Calculated properties

Formula  Case  Theory  Remark  Result
SiH3SiHSiH3 adsorbed on Ni/Si-terminated NiSi(111)  -  rev-vdW-DF2  this method missed its lab check  formation energy referenced to gas-phase SiH$_4$ and H$_2$ -1.17 eV
Rh(CF$_3$C(O)CC(CF$_3$)O)(CO)$_2$/Rh(211) adsorption system  -  optB88-vdW//rev-vdW-DF2  the same calculation in rev-vdW-DF2 missed its lab check  ΔE$_{form}$, energy zero set by solid Rh and CH$_4$, H$_2$O, HF and H$_2$ gases 10.09 eV
CCHCHCHC(C)CHC adsorbed on Ru(0001) precovered with 3.9 CO per nm²  1.02 nm² cell  r2SCAN+rVV10//rev-vdW-DF2  the same calculation in rev-vdW-DF2 missed its lab check on clean surfaces  formation energy referenced to gas-phase CH$_4$ and H$_2$ 8.39 eV; E$_{ads}$ − E$_{ads}$(clean surface), positive if weaker 0.08 eV
SiI2CH2CHCH2 adsorbed on Si-terminated IrSi(011) (axes b < a < c)  -  r2SCAN+rVV10//rev-vdW-DF2  the same calculation in rev-vdW-DF2 missed its lab check; some starts fell apart, so it may be short-lived  E$_f$ (vs. CH$_4$(g), SiH$_4$(g), HI(g), H$_2$(g)) -1.27 eV
cyclo[C(CH3)(SiCl2)CHCHCHCH] adsorbed on Si-terminated ZrSi2(021) (axes c < a < b)  -  RPBE//rev-vdW-DF2  the same calculation in rev-vdW-DF2 missed its lab check  E$_f$ (vs. CH$_4$(g), SiH$_4$(g), HCl(g), H$_2$(g)) 6.28 eV
N on O's site in amorphous In-Ga-Zn oxide (In:Ga:Zn = 2:1:1)  at an O site originally bonded to Ga at 1.84 Å, Zn at 1.86 Å, In at 2.14 Å, Fermi level at the conduction band minimum, against ½N2 and ½O2  DFT-r2SCAN  a learned potential made the glass; not checked against measurements, and a related check on crystals missed; a single hole may be bound too weakly; one site in one model  formation energy in charge state 0 4.48 eV
an O vacancy near the interface of Si2N2O on Si(001)  0.1 Å into the Si from interface 2, at a site bonded to 2 Si, Fermi level at the VBM of Si, against O2 molecules  DFT-HSE06  one site in one model; not checked against measurements  defect formation energy in charge state 0 5.20 eV
near-interfacial C_i defect in the SiO$_2$-on-4H-SiC(11$\bar{2}$0) structure  0.9 Å into the 4H-SiC from interface 1, bonded to 1 C + 2 Si at charge +2, bonded to 1 C + 3 Si at charge -2, Fermi level at the VBM of 4H-SiC, against graphite  DFT-HSE06  one site in one model; a lower state of another sort isn't counted; the defect moves or rebonds away from this site; not checked against measurements  defect formation energy in charge state 0 2.94 eV
interstitial molecular N$_2$ in amorphous In-Ga-Zn-O with In:Ga:Zn of 5:1:6  at a site beside a void where it rests at charge 0 as an N2 molecule, with N bonded to Zn at 2.42 Å, and N bonded to Zn at 2.36 Å, Fermi level at the conduction band minimum, against N2 gas  DFT-HSE06  a learned potential made the glass; not checked against measurements; without dispersion; one site in one model; includes a lasting rearrangement of the glass  formation energy in charge state 0 1.89 eV
interstitial O$_2$ molecule in InGaZnO$_4$ (amorphous, 270 K/ps cooling)  site next to a void, relaxing at q = 0 to triplet O$_2$ with no O–metal bonds, Fermi level at the CBM, referenced to gas-phase O$_2$  DFT-HSE06  a learned potential made the glass; not checked against measurements, and a related check on crystals missed; without dispersion; one site in one model; includes a lasting rearrangement of the glass  formation energy in charge state -1 0.26 eV; formation energy in charge state -2 -0.14 eV
Sc(cyclo[CCHCHCHCH]) adsorbed on Al/Sc-terminated Al3Sc(111)  -  rev-vdW-DF2  this method missed its lab check  E$_f$ [reference phases: Sc(s), CH$_4$(g), H$_2$(g)] 4.12 eV
Mo((CH3)3CN)(N(CH3)2)2 adsorbed on Mo/N-terminated β-Mo2N(001)  -  optB88-vdW//rev-vdW-DF2  the same calculation in rev-vdW-DF2 missed its lab check  formation energy referenced to solid Mo and gas-phase CH$_4$, NH$_3$ and H$_2$ 3.22 eV